crystal	space group	case	theory	density of states within about 0.4 eV of the Fermi level [states/eV per atom]
BiGa2Sr5	I4/mcm	Sn_{Ga} (site 2 of 2), doped with 12.5% tin	DFT-HSE06	0.646